Simulation summary

| crystal | space group | method | C46 [GPa] |
|---|---|---|---|
| Au4Cu2Zn5 | P2/m, monoclinic | r2SCAN | 4.0 |